Simulation summary

Al3P2N (P-4m2) | r2SCAN0 | volume per atom: 16.2 Å³/atom